First-principles data

formula & space group & theory & net moment [μB per atom] \\
\hline
BMoSn & Cmcm & r²SCAN & 0.00 \\
PtSe$_2$Tl$_6$ & R$\bar{3}$ & r2SCAN+rVV10 & 0.00 \\
Mo$_{24}$N$_{13}$ & Pm & r²SCAN & 0.00 \\
As$_8$BiGa$_{32}$P$_{23}$ & P$\bar{4}$2m & r2SCANh & 0.00 \\